Simulation summary

transition-state theory on optB88-vdW//r2SCAN+rVV10 run on clean TiN(100) surface, Mo(CO)6 adsorbed on a full inhibitor layer of methanethiol (bound by MeSH → CH3S* + ½ H2; 6.2 per nm²), less one molecule per cell,, surface cell area 1.78 nm² (remark: not checked against measurements; with estimated vibrations) finished: log10(k_des/s⁻¹) for molecular desorption at 150 °C = 11.9, log10(k_des/s⁻¹) for molecular desorption at 250 °C = 12.8
optB88-vdW//r2SCAN+rVV10 run on hydroxylated monoclinic HfO2(-111), with 2.3 terminal OH and 2.3 bridging OH per nm², reaction [C6H6N]* + MoCl5 → Cl* + [C6H6N]MoCl4 at a full inhibitor layer of aniline (bound by aniline + OH* → C6H6N* + H2O; 4.6 per nm²), 1.31 nm² cell (remark: not checked against measurements; a higher saddle may lie on the way; an unconfirmed saddle) finished: saddle-point energy relative to the isolated reactants = 2.61 eV, activation energy Ea referenced to the adsorbed state = 3.36 eV
ωB97M-V//r2SCAN+rVV10 run on amorphous SiO₂ with 4.1 OH/nm², reaction [C6H5O3P]H* + HfCl4 → [C6H5O3P]HfCl3* + HCl at a full inhibitor layer of phenylphosphonic acid (bound by PhPO3H2 + OH* → PC6H6O3* + H2O; 3.4 per nm²), less one molecule per cell,, surface cell area 1.45 nm² (remark: not checked against measurements; from a constrained structure, not a true saddle; one patch of a glass that a learned potential made; the constraint may raise the top; the products lie above the transition state; the slab has a lower form) finished: saddle-point energy relative to the isolated reactants = -1.76 eV
r2SCAN+rVV10 run on bare W(110), (cyclopentadienyl)tris(dimethylamido)hafnium adsorbed on a full inhibitor layer of octylphosphonic acid (bound by OctPO3H2 → PC8H18O3* + ½ H2; 5.4 per nm²), 1.48 nm² cell (remark: not checked against measurements) finished: molecular adsorption energy (negative if bound) = -0.64 eV
rev-vdW-DF2//r2SCAN+rVV10 run on bare Ru(0001), RuO4 adsorbed on a full inhibitor layer of (dimethylamino)dimethyl(octyl)silane (bound by SiMe2(nOct)(NMe2) → SiC12H28N* + ½ H2; 1.9 per nm²), 1.57 nm² cell (remark: not checked against measurements; the adsorbed precursor is ionized, so this holds only at about one per cell; the inhibitors move aside, over an unknown barrier) finished: molecular adsorption energy (negative if bound) = -0.91 eV